First-principles data

Compound	Space group	Case	Method	Remark	Result
Si(OH)2F-CH2SiH3 Si-C bond oxidation by aqueous H2O2, cluster model of SiC or SiCO	-	1 M etchant, +3 explicit H2O, multi-step oxidation	LC-ωPBE-D3(BJ)/SMD//B3LYP-D4	this method missed its lab check; in ωB97M-V/SMD it lies below a neighboring minimum, so is no barrier from that side	activation free energy ΔG‡ from the isolated reactants to TS1 at 25 °C (H transfer with formation of the Si-O bond) 58.2 kJ/mol
amorphous In-Ga-Zn oxide (In:Ga:Zn = 1:1:2)	-	O atom (bonded to 2 In and 2 Zn; 3.62 Å from the defect) at interstitial H (charge +1; as a hydroxyl; nearest metals Zn at 2.4 Å, In at 2.6 Å, In at 2.7 Å, Zn at 2.9 Å and Zn at 3.0 Å)	HSE06 on r2SCAN geometries	such values missed their lab check; a learned potential made the glass	nuclear quadrupole coupling constant C_Q of ¹⁷O 1.71 MHz
clean Si(100) (p(2×2), buckled dimers)	-	one impact of a neutral 50 eV Kr atom, incidence: normal, aim offset: 0.1 Å from the highest Si, impact parameters: 0.10 Å (Si, top) and 1.82 Å (Si, 1.4 Å below top), slab: 0 K	r2SCAN molecular dynamics	the slab is thin for this impact; one trajectory, not a mean	Kr projectile depth at deepest penetration (from the topmost host atom, positive downward) 4.40 Å
the aqueous equilibrium [Pb(C2H5O7P2)(H2O)3]⁻ ⇌ [Pb(C2H4O7P2)(H2O)]²⁻ + 2 H2O + H⁺	-	ligand, in any protonation state: 1-hydroxyethane-1,1-diphosphonate	LC-ωPBE-D3(BJ)/SMD//B3LYP-D4 with no outer waters and a literature proton hydration energy	the same calculation in ωB97M-V/SMD missed its lab check; the method's mean absolute error on like measurements is 4.1 log units	pK_a at 25 °C 4.9
hydroxyl-covered (0001) facet of hexagonal-phase La2O3 (10.0 OH/nm²)	-	band of the O-H stretch of hydrogen-bonded OH bonded to two La (one mode per cell) at the reacting site before the step O-H* + HfCl4 → O-HfCl3* + HCl, 1.2 nm² supercell	PBEsol	not checked against measurements; one of several forms of this termination	infrared band strength per cell for out-of-plane polarisation 8.3 km/mol
single Si atom on freestanding graphene with a pore formed by removing one C₆ ring and replacing the 6 edge atoms with O	-	as landed	r2SCAN+rVV10	-	harmonic frequency of the adsorbate's highest mode (frozen substrate) 444 cm-1; wavenumber of the guest's 2nd highest vibration in the harmonic approximation (sheet immobilised) 400 cm-1; fixed-sheet ν̃_harm of the 3rd highest guest mode 177 cm-1
the reaction Si2H6* → 2 SiH3* on Co/Si-terminated CoSi(100) precovered with 3.4 CO per nm²	-	1.17 nm² cell	harmonic transition-state theory on rev-vdW-DF2	this method missed its lab check on clean surfaces' barriers	log10 of the reverse reaction rate per site in s⁻¹ at unit coverages and 300 °C 4.6; log10 of the reactive sticking probability at 300 °C, assuming no blocking by the layer 0.0
gas-phase reaction Mo(MeCp)(CO)2(NO) + SiH(OSiH3)3 → MoH(CO)2(NO) + Si(OSiH3)3(cyclo[C(CH3)CHCHCHCH])	-	second reactant: a molecular model of a hydride; surface modeled: silica	PW6B95-D3(BJ)//ωB97X-D3(BJ)	not checked against measurements	enthalpy of reaction at 298 K 303.7 kJ/mol
the reaction cod* → cyclo[CH2CH2CHCHCH2CHCHCH]* + H* on Pt(111)	-	cod: 1,5-cyclooctadiene	optB88-vdW//rev-vdW-DF2	not checked against measurements	reaction energy with each species adsorbed separately -0.20 eV
rhombohedral barium titanium oxide	R3m, No. 160	ruthenium at the titanium position (Ru_Ti)	G₀W₀@r2SCAN + r2SCAN relaxation energies	less sure for a partly filled d or f shell; a charge may not be stable; the host's gap is unsure; a doubtful quasiparticle; not converged with the cell's size; not checked against measurements	(4+/3+) CTL above the VBM 0.24 eV
bulk ZnTe (F-43m) in which Al substitutes for 6.25% of the Zn (N_Al = 1.1×10²¹ cm⁻³)	-	neutral dopants in a periodic supercell, lattice constants fixed at the undoped r2SCAN+rVV10 values, without SOC	TASK on r2SCAN geometries	not checked against measurements	Fermi level position above the conduction band edge of the undoped host in the rigid-band approximation (RBA) at the same electron count 0.592 eV; D(EF) for rigid bands of the pure host at matched electron density 6.2e+21 per eV per cm³
hydroxylated monoclinic HfO2(-111), with 2.3 terminal OH, 2.3 bridging OH and 2.3 H2O per nm²	-	Cl atom (bonded to Si, and to Hf of the surface; accepting an H bond from O) of intact adsorbed SiMe3Cl, coverage 0.76 per nm²	r2SCAN on r2SCAN+rVV10 geometries	-	net Bader charge of the chlorine atom in the ground state -0.78 e; QTAIM charge of Cl in the presence of the core hole, including the hole's charge -0.03 e; increase in the adsorbate's Bader electron population with the core hole (an overestimate of the charge transfer) 0.10